* TaPd2Au in I4/mmm: HISS (remark: without LO-TO splitting) highest zone-center phonon frequency 204 cm-1
* Rh2CoAl3 in P4/mmm: MACE-MPA-0 (machine-learned potential) (remark: without LO-TO splitting) highest zone-center phonon frequency 359 cm-1
* Sc2Ir3Sn2 in R3m: MACE-MPA-0 (machine-learned potential) (remark: without LO-TO splitting) highest zone-center phonon frequency 229 cm-1
* AgAlFBr3 in P1: PET-MAD-S 1.6 (machine-learned potential) (remark: without LO-TO splitting) highest zone-center phonon frequency 749 cm-1